When BeZn5S4Te2 (P3m1) is calculated with HSE12s, the theoretical direct band gap is 1.358 eV. When Rb₂NaInF₆ (I4/m, No. 87) (ε_biax = +1.2% in the (110) plane) is calculated with HISS+SOC, the theoretical direct band gap is 8.833 eV. When CaPbSO6 (P312) is calculated with HISS+SOC, the theoretical direct band gap is 4.530 eV, the Voigt–Reuss–Hill shear modulus is 54.68 GPa, the Hill-averaged Young's modulus is 142.5 GPa, the elastic stiffness constant C11 is 286.5 GPa, the elastic stiffness constant C12 is 160.5 GPa and the elastic stiffness constant C13 is 49.50 GPa. When BeZnTe₂ (Pmn2₁, No. 31) (-1.2% strain applied along the [001] axis) is calculated with r2SCAN, the theoretical direct band gap is 2.234 eV.